| Crystal | Symmetry | Method | Remark | Result |
|---|---|---|---|---|
| NaH (100)/CaO (100), fit 2 | - | r2SCAN+rVV10 | - | interfacial work of separation 0.587 J/m2; minimum atom–atom distance between film and substrate 2.36 Å; interface dipole Δ 0.253 eV |
| Ta (110)/AlGaN2 (100) [wurtzite (11-20)], fit 2 | - | r2SCAN+rVV10 | - | minimum atom–atom distance between film and substrate 2.07 Å; interface dipole Δ 0.873 eV |
| stack with a mixed oxide of barium (75%) and thallium (25%) between amorphous SiO2 and amorphous HfO2 | - | r2SCAN meta-GGA | a learned potential made the glass | threshold-voltage change (ΔVTH) -1.21 V; thickness increment Δt 2.99 Å; energy per cation relative to the crystalline oxide -1.21 eV |
| MgGeN2 (010)/AlP (110) | - | r2SCAN+rVV10 | - | interfacial work of separation 1.67 J/m2; minimum atom–atom distance between film and substrate 1.75 Å; interface dipole Δ -0.717 eV |
| P212121 BaGeO3(001) on R-3m KTbS2(10-14) | - | r2SCAN+rVV10 | - | interfacial work of separation 0.601 J/m2; minimum atom–atom distance between film and substrate 2.24 Å; interface dipole Δ -0.929 eV |
| Y2SiO5 (11-1)/rhombohedral Al2O3 (0001) | - | r2SCAN+rVV10 | - | interfacial work of separation 1.94 J/m2; minimum atom–atom distance between film and substrate 1.72 Å; interface dipole Δ -0.634 eV |
| Ti2FeSb2 | P-6m2 | r2SCAN meta-GGA | - | enthalpy of formation -0.39 eV/atom |
| PtGe (001)/NaCl (100) | - | r2SCAN+rVV10 | - | minimum atom–atom distance between film and substrate 2.89 Å; interface dipole Δ 0.730 eV |
| LiCl (100) on a RbLaO2 (10-14) substrate | - | r2SCAN+rVV10 with HSE06 band edges | - | hole barrier from LiCl into RbLaO2 -2.83 eV; electron barrier from RbLaO2 into LiCl 0.315 eV |
| Cmcm YGe3(010) on Fm-3m LiF(100) | - | r2SCAN+rVV10 | - | minimum atom–atom distance between film and substrate 2.52 Å; interface dipole Δ 2.05 eV |
| NbAu2 (10-11)/AlN (10-10) contact | - | r2SCAN+rVV10 with HSE06 band edges | this method failed a lab check: a barrier's change between two metals on one substrate | electron barrier height 2.91 eV; hole barrier height 2.74 eV |
| Ba3As2O8 (01-12) on a GaAs (110) substrate | - | r2SCAN+rVV10 with HSE06 band edges | - | hole barrier from Ba3As2O8 into GaAs -3.87 eV; electron barrier from GaAs into Ba3As2O8 1.10 eV |